Simulation summary

formula	method	remark	ΔE for adatom–surface atom exchange [eV]
a single W adatom on Al(111) with Si in a quarter of its top layer	r2SCAN+rVV10	the adatom is metastable, as it's lower once it enters or rearranges the surface; the added element's arrangement is assumed	-2.192
single Zn adatom on the Pd(100) surface	DFT (PBEsol)	-	0.299
single Pd adatom on the Ag(100) surface	r2SCAN+rVV10	-	-0.405